Computed values

Q: What does r²SCAN give for LiBeBi (F-43m)?
A: The G is 29 GPa and the modulus of elasticity is 73 GPa.